Simulation summary

1. CuIn2Ni2, (11-20) slab, thickness ≈ 8 Å, indices referred to the ordered cell, Sn substituted for the outermost In: HSE06 D(E) averaged from about 0.2 eV below to about 0.2 eV above EF 0.452 states/eV per atom
2. orthorhombic Ni3Y2 (#64): r2SCAN+rVV10 formation energy from the elements -0.37 eV per atom
3. FrRb3Te2 (P-4m2), neutral Rb vacancy (site 1 of 3), 24-atom cell, from the pure elements: PBEsol defect formation energy 2.42 eV
4. orthorhombic PtSnTe (#29): PBEsol softest optical mode frequency at q = 0 (negative if unstable) 70.39 cm⁻¹
5. tetragonal ordered In0.25Ga0.25Al0.5N (#112), Va_Ga^0 defect, supercell size: 32 atoms: PBEsol net magnetic moment of the simulation cell (spin only) 1 μB, highest spin moment of any atom 0.184 μB
6. monoclinic As5S3SbSe6 (#8): HSE06+D3(BJ) median of the energy distribution of optical transitions 2.861 eV
7. tetragonal Se2Ti3 (#139), free-standing 2D crystal, number of layers: 2: HSE06+D3(BJ) calculated energy band gap 0.00 eV
8. orthorhombic AlCsSe2 (#40), (110) surface plane, film 11.0 angstroms in thickness: HSE06 calculated minimum direct band gap 3.228 eV
9. orthorhombic NiPd2Se4 (#74), Ni_Se^0 defect (next to 2 Ni and 2 Pd), supercell size: 28 atoms: HSE06 D(E) averaged from about 0.4 eV below to about 0.4 eV above EF 0.332 states/eV per atom
10. A15 AuTa3, Y_Ta defect, substitution level 1/24: r2SCAN ΔE_sub 0.51 eV
11. In2TeS, neutral In vacancy (next to 1 In and 3 S) in a sheet, 36-atom cell: r2SCAN (remark: doubtful) work function φ 5.90 eV
12. trigonal Ni2Rh7 (#162), (0001) surface plane, film 12.8 angstroms in thickness: PBEsol+DMFT largest local d moment surviving at long times in the paramagnet 0.335 μB, highest instantaneous on-site magnetic moment of the d electrons 1.320 μB, quasiparticle mass renormalization 1.492
13. hexagonal Ba4O9Ta2 (#176), Lu_Ba defect (site 3 of 3), substitution level 1/8: PBE0 calculated largest spacing between adjacent energy levels near the Fermi level 3.401 eV, calculated HOMO-LUMO gap 2.236 eV, net magnetic moment of the simulation cell (spin only) 1 μB, highest spin moment of any atom 0.381 μB
14. K2PbSn2Se4 (C2/m), (010) surface, 4.2 Å film: HISS+SOC calculated energy band gap 1.77 eV
15. tetragonal AlLa2OSr (#123): PBEsol D(E) averaged from about 0.4 eV below to about 0.4 eV above EF 0.567 states/eV per atom
16. hexagonal Al3RhSc3Sn2 (#189): r2SCAN+D3(BJ)+SOC cell volume per atom 19.1 A^3/atom